Calculated properties

## gas-phase dissociative ionization e⁻ + SbMe2(NHtBu) → SbMe(NHtBu)⁺ + CH3 + 2 e⁻
ωB97M-V//ωB97X-D3(BJ) results
remark: not checked against measurements
thermochemical threshold energy at 0 K: 8.82 eV

## gas-phase dissociative electron attachment e⁻ + GeMe2(NMe2) → GeMe2⁻ + NMe2
CCSD(T)//ωB97X-D3(BJ) results
remark: not checked against measurements
thermochemical threshold energy at 0 K: 1.55 eV

## dissociative electron attachment to gas-phase WCl₅(py) yielding Cl⁻ and WCl₄(py), py: pyridine
B2GP-PLYP-D3(BJ)//ωB97X-D3(BJ) results
remark: not checked against measurements
thermochemical threshold energy at 0 K: -0.61 eV

## gas-phase dissociative electron attachment e⁻ + SeH(OSiMe3) → SeH + OSiMe3⁻
B2GP-PLYP-D3(BJ)//ωB97X-D3(BJ) results
remark: not checked against measurements
thermochemical threshold energy at 0 K: -0.25 eV